First-principles data

compound & space group & case & theory & remark & result \\
\hline
rhombohedral BaAuZnIn intermetallic & R3m & - & PBEsol & - & density of states within about 0.4 eV of the Fermi level 0.645 states/eV per atom \\
trigonal CSi6V10 & P-31m & neutral C antisite on the Si site (C_Si), calculated in a cell of 34 atoms & BEEF-vdW & - & density of states within about 0.4 eV of the Fermi level 0.704 states/eV per atom \\
TaFeGa5 & P4/mmm & - & rSCAN & - & density of states within about 0.4 eV of the Fermi level 0.474 states/eV per atom \\
TaNi9Sb2 & P4/mmm & - & r²SCAN & - & density of states within about 0.4 eV of the Fermi level 0.636 states/eV per atom \\
1T-S2V & - & Br on the S site (Br_S), 1 out of 18 & HSE06+D3(BJ) & - & density of states within about 0.4 eV of the Fermi level 0.127 states/eV per atom; spin polarisation near the Fermi level 90.78 %; net spin moment of the cell 10 μB; largest spin moment on one atom 1.435 μB \\
trigonal Co10NiCu intermetallic & P3m1 & Ru on the Co site (Ru_Co) (site 2 of 10), dopant: Ru, 3.33% & r²SCAN & - & density of states within about 0.4 eV of the Fermi level 0.742 states/eV per atom; spin polarisation near the Fermi level -62.75 %; net spin moment of the cell 54.87 μB; largest spin moment on one atom 1.983 μB \\
La4SbTe7 & P-4m2 & - & LDA & doubtful & density of states within about 0.4 eV of the Fermi level 0.217 states/eV per atom \\
hexagonal manganese selenide (MnSe) & P63/mmc & (11-20) slab, 5.6 Å slab & r²SCAN & not the ground state & density of states within about 0.4 eV of the Fermi level 0.497 states/eV per atom; spin polarisation near the Fermi level 22.63 %; largest spin moment on one atom 4.193 μB \\
trigonal CGe2Si5 & P3m1 & neutral C antisite on the Si site (C_Si) (site 4 of 5), calculated in a cell of 32 atoms & r²SCAN & - & density of states within about 0.4 eV of the Fermi level 0.075 states/eV per atom \\
CsCl-type RuSi & Pm-3m & Au substituting for Si, 1 in 16 & HSE06 & - & density of states within about 0.4 eV of the Fermi level 0.175 states/eV per atom \\
tetragonal Hf2MnRh intermetallic & P4/mmm & Cu on the Mn site (Cu_Mn), 1 out of 8 & PBEsol & - & density of states within about 0.4 eV of the Fermi level 0.522 states/eV per atom \\
G-phase Al16Co7Ti6 & - & Mo on the Ti site (Mo_Ti), 1 out of 6 & PBEsol & - & density of states within about 0.4 eV of the Fermi level 0.634 states/eV per atom \\
rhombohedral calcium titanium antimonide (CaTiSb2) & R-3m & Hf on the Ti site (Hf_Ti), dopant: Hf, 25% & BEEF-vdW & - & density of states within about 0.4 eV of the Fermi level 0.463 states/eV per atom \\
TiPdNiAl & F-43m & neutral Ni vacancy, 32-atom cell & LDA & - & density of states within about 0.4 eV of the Fermi level 0.794 states/eV per atom \\
tetragonal ordered YTa0.5Nb0.5Si & P-4m2 & neutral Y interstitial (Y_i), calculated in a cell of 24 atoms & PBEsol & - & density of states within about 0.4 eV of the Fermi level 0.622 states/eV per atom \\
orthorhombic TiPt2Ga intermetallic & Pmmn & neutral Ti antisite on the Pt site (Ti_Pt), calculated in a cell of 32 atoms & PBEsol & - & density of states within about 0.4 eV of the Fermi level 0.622 states/eV per atom \\
tetragonal Ba3Mg2Zn intermetallic & P4/mmm & - & rev-vdW-DF2 & - & density of states within about 0.4 eV of the Fermi level 0.942 states/eV per atom \\
monoclinic PdAgCu4Sn2 intermetallic & Pm & neutral Pd antisite on the Ag site (Pd_Ag), calculated in a cell of 32 atoms & r²SCAN & - & density of states within about 0.4 eV of the Fermi level 0.308 states/eV per atom \\
rhombohedral ordered CoGe0.625Si0.375 & R3 & neutral Si antisite on the Ge site (Si_Ge) (site 3 of 3), calculated in a cell of 32 atoms & PBEsol & - & density of states within about 0.4 eV of the Fermi level 0.542 states/eV per atom \\
tetragonal SrHfIr2Al intermetallic & I-4m2 & neutral Sr vacancy (V_Sr), calculated in a cell of 25 atoms & HSE06 & - & density of states within about 0.4 eV of the Fermi level 0.396 states/eV per atom \\
Ca3Pt2In3 & P31m & Pd substituting for Pt, 1 in 6 & r2SCAN+rVV10+SOC & - & density of states within about 0.4 eV of the Fermi level 0.515 states/eV per atom \\
tetragonal ZrGaAl2 intermetallic & I4/mmm & - & mBEEF & - & density of states within about 0.4 eV of the Fermi level 0.330 states/eV per atom \\
Ta4IrCo & P4/mcc & - & HISS & - & density of states within about 0.4 eV of the Fermi level 0.623 states/eV per atom \\
rhombohedral Ca2Pd3Bi intermetallic & R-3m & - & HSE06 & - & density of states within about 0.4 eV of the Fermi level 0.379 states/eV per atom \\